Calculated properties

r2SCAN+rVV10 run on monoclinic Rb4Au2ICl [P2/m] finished: formation energy per atom = -1.1 eV atom⁻¹
r2SCAN+rVV10 run on monoclinic MgHF3 [P2_1/m] finished: formation energy per atom = -2.9 eV atom⁻¹
r²SCAN run on orthorhombic CaPdAl2 [Cmcm] finished: formation energy per atom = -0.7 eV atom⁻¹
r²SCAN run on rhombohedral Sr2Au17 [R-3m] finished: formation energy per atom = -0.3 eV atom⁻¹